Computed values

Compound  Space group  System  Method  Remark  Result
rhombohedral lanthanum aluminum oxide  R3̄c  vanadium at the Al position, charge +2, atom: Al with 6 O at 1.87 to 1.98 Å, 3.8 Å from the defect  PBEsol ΔSCF on r2SCAN geometries  such values missed their lab check, which had only other elements  core-level Al 2p binding-energy shift (relative to the perfect crystal) 0.25 eV
alpha-aluminium oxide  R3̄c  F at the O position next to an O monovacancy (F(O)–V(O)), net spin 1 μB at charge 0 and 0 μB at charge -1  HSE06 + one-dimensional multiphonon theory  such values missed their lab check badly, and real capture can be far faster  direct multiphonon capture cross-section at 300 K (electron capture at charge 0) 1.3e-15 cm²; direct multiphonon capture cross-section at 150 K (electron capture at charge 0) 1.9e-15 cm²; direct multiphonon capture cross-section at 450 K (electron capture at charge 0) 9.7e-16 cm²; direct multiphonon capture coefficient at 300 K (electron capture at charge 0) 2.4e-08 cm³/s; activation energy of the capture cross-section near 300 K (electron capture at charge 0) -0.02 eV